First-principles data

formula, system, method, remark, result
a Si vacancy near the interface of SiO2 on relaxed Si0.75Ge0.25(001), "7.9 Å into the Si0.75Ge0.25 from interface 1, at a site bonded to 1 Ge + 3 Si", HSE06 hybrid DFT, one site in one model; the defect moves or rebonds away from this site; this method missed its lab check, "isotropic hyperfine coupling constant A_iso of the 73Ge nucleus with the most spin density, charge state -1 -130.8 MHz"
Ge vacancy near the SiO2/relaxed Si0.25Ge0.75(001) interface, "depth in Si0.25Ge0.75 = 4.7 Å relative to interface 2, first-shell neighbours 3×Ge, 1×Si", HSE06 hybrid DFT, one site in one model; this method missed its lab check, "isotropic hyperfine coupling constant A_iso of the 73Ge nucleus with the most spin density, charge state -1 -112.4 MHz"
V_Si near the interface of HfO2 over SiO2 on Si0.5Ge0.5(001) biaxially strained to Si, "7.4 Å from interface 1 toward the Si0.5Ge0.5 bulk, top (001) Si0.5Ge0.5/SiO2 boundary, bonds to 4 Si", HSE06 hybrid DFT, one site in one model; the defect moves or rebonds away from this site; its rebonding leaves an atom further out short of a bond; this method missed its lab check, "isotropic hyperfine coupling constant A_iso of the 73Ge nucleus with the most spin density, charge state +1 -148.9 MHz"